Simulation summary

| compound | space group | system | method | remark | ionization energy [eV] |
|---|---|---|---|---|---|
| ZrBrCl | - | neutral Zr vacancy in a sheet, 36-atom cell | DFT-HSE06 | doubtful: the run may have ended in a false, metastable or unconverged electronic or spin state | 4.6 |
| Cd₃SnSe₄ (1 0 0) surface | I-42m | film thickness 12.5 Å | N12 | - | 5.0 |
| Sr₂TeBr₂ (11-20) surface | P-3m1 | film thickness 4.7 Å | HSE12 | - | 6.2 |
| Al₂PAs (1 0 0) surface | Pca2₁ | film thickness 6.8 Å | DFT-r2SCAN | - | 5.9 |
| KMnF3 | P21/m | (001) surface, 8.8 Å film | HSEsol | not the ground state | 5.6 |
| Pb₄SSe₃ (0 1 0) surface | C2/m | film thickness 10.7 Å | DFT-HSE06 | - | 4.8 |
| Bi₂STeI₂ | - | two-dimensional (2D) nanosheet | DFT-r2SCAN | doubtful | 6.4 |
| MgCdZn₄O₆ | - | (100) slab, ~13 Å thick ({001} of the parent tetragonal lattice) | DFT-r2SCAN | - | 5.6 |
| Rb₂YScS₄ | - | (11-20) slab, thickness of about 8 Å, with substitution of the outermost Rb by Na | DFT-HSE06 | - | 5.0 |
| Ca₂MgO₃ (11-20) surface | P-3m1 | film thickness 4.9 Å | DFT (LDA) | - | 3.5 |
| Zr₃TiS₈ | - | neutral vacancy on the S sublattice (V_S) (next to 1 Ti and 2 Zr) in a sheet, 36-atom supercell | DFT-r2SCAN | - | 5.5 |
| BeZn₂Se₂Te (11-20) surface | P3m1 | film thickness 9.9 Å | DFT-r2SCAN | - | 5.8 |
| MgCdSSe (11-20) surface | P3m1 | film thickness 4.2 Å | DFT (LDA) | - | 6.5 |
| Mg₃SeTe₂ (0 1 0) surface | Cc | film thickness 13.3 Å | DFT-r2SCAN | - | 6.0 |
| AgGaTe₂ (0 1 0) surface | P2₁/c | film thickness 8.2 Å | SOGGA | - | 5.1 |
| Ga₂AlB₂As₅ (0 1 0) surface | Cm | film thickness 5.6 Å | DFT-HSE06 | - | 5.6 |
| Cr₂O₃ | - | (010) slab, thickness of about 8 Å, with substitution of the outermost Cr by Al | DFT-HSE06 | - | 6.5 |
| Rb₂PdH₄ (1 0 0) surface | I4/mmm | film thickness 9.0 Å | SOGGA | - | 4.5 |
| TaRuO₄ (1 1 0) surface | I4₁md | film thickness 4.8 Å | DFT-HSE06 | - | 7.1 |
| CdZn₄S₂Te₃ (11-20) surface | R3m | film thickness 4.2 Å | DFT-r2SCAN | - | 5.9 |
| K₂S₃ (1 0 0) surface | Cmc2₁ | film thickness 10.8 Å | DFT (LDA) | - | 4.6 |
| Ga₃Al₂P₅ (1 0 0) surface | Imm2 | film thickness 7.7 Å | mBEEF | - | 6.0 |
| InCu₃O₂ (1 1 0) surface | Cmce | film thickness 11.4 Å | DFT-r2SCAN | - | 4.5 |
| CsLiCdTe₂ (1 0 0) surface | I-4m2 | film thickness 4.6 Å | N12-SX | - | 4.9 |
| KBaSb (11-20) surface | P6₃/mmc | film thickness 8.9 Å | DFT-HSE06 | - | 3.0 |
| FrCdP (1 0 1) surface | P4/nmm | film thickness 8.0 Å | DFT-PBEsol | - | 3.5 |
| CoAs₂O₆ (11-20) surface | P-31m | film thickness 7.2 Å | DFT-HSE06 | not the ground state | 8.4 |
| NaH (0 0 1) surface | Fm-3m | film thickness 7.2 Å | HSE06@PBE | - | 4.9 |
| CaMg₂S₃ (0 1 0) surface | Immm | film thickness 13.5 Å | DFT-PBEsol | - | 5.2 |
| Mg₂AuGaSe₄ (1 0 0) surface | I-42m | film thickness 14.8 Å | DFT (LDA) | - | 6.0 |
| BaScAuS₃ (0 1 0) surface | P2₁/m | film thickness 3.9 Å | DFT-HSE06 | - | 5.9 |
| TiSnS4 | P21/c | (010) surface, 9.2 Å film | DFT-PBEsol | - | 5.3 |